First-principles data

Mg₂Cd₃S₄Se (space group No. 119) by TASK => hole conductivity effective mass (directional harmonic mean) 0.621 m_0